Simulation summary

compound; space group; case; functional; remark; result
cubic GaAs; -; antisite arsenic on the gallium sublattice, q = +1, S = 1/2, approximately T_d symmetry; DD-PBE0 on HSE06 geometries; -; "net spin magnetization summed over all As sites 0.84 electrons; net spin magnetization summed over all Ga sites 0.16 electrons"
m-HfO2; -; arsenic replacing hafnium, charge state -2, total spin 1/2, approximate point group C1; DFT-HSE06; this charge is never the stable one; "net spin magnetization summed over all As sites 0.62 electrons; net spin magnetization summed over all Hf sites 0.05 electrons; net spin magnetization summed over all O sites 0.33 electrons"
low quartz (SiO2); -; arsenic–vacancy complex (As(Si)–V(O)), charge state 0, total spin 1/2, approximate point group C1; r2SCAN on HSE06 geometries; -; "net spin magnetization summed over all As sites 0.17 electrons; net spin magnetization summed over all O sites 0.29 electrons; net spin magnetization summed over all Si sites 0.54 electrons"
beta-Si3N4; -; arsenic replacing nitrogen, S = 1/2 center of charge +1 and roughly C3h symmetry, on the N site coordinated by 3 Si at 1.73 Å on average; DD-PBE0 on HSE06 geometries; this charge is never the stable one; "net spin magnetization summed over all As sites 0.61 electrons; net spin magnetization summed over all N sites 0.34 electrons; net spin magnetization summed over all Si sites 0.05 electrons"
diamond (C); -; arsenic-vacancy complex (As(C)–V(C)), defect charge +1, electronic spin 1, close to trigonal D_3d symmetry; DFT-HSE06; -; "net spin magnetization summed over all As sites -0.03 electrons; net spin magnetization summed over all C sites 2.03 electrons"
wurtzite GaN; P63mc; As on N's site, charge +1, spin 1/2, about C1 symmetry; PBEsol on HSE06 geometries; -; "net spin magnetization summed over all As sites 0.27 electrons; net spin magnetization summed over all Ga sites 0.11 electrons; net spin magnetization summed over all N sites 0.62 electrons"
diamond cubic Si; -; interstitial arsenic, Q = 0, S = 1/2, point group ~Cs; r2SCAN on HSE06 geometries; -; "net spin magnetization summed over all As sites 0.40 electrons; net spin magnetization summed over all Si sites 0.60 electrons"
4H-SiC; P6_3mc; arsenic–nitrogen complex (As(Si)–N(C)), 4H, charge state +1, S = 1/2, hexagonal C and quasi-cubic Si sites, approximately Cs symmetry; r2SCAN on HSE06 geometries; -; "net spin magnetization summed over all As sites 0.38 electrons; net spin magnetization summed over all C sites 0.23 electrons; net spin magnetization summed over all N sites 0.25 electrons; net spin magnetization summed over all Si sites 0.14 electrons"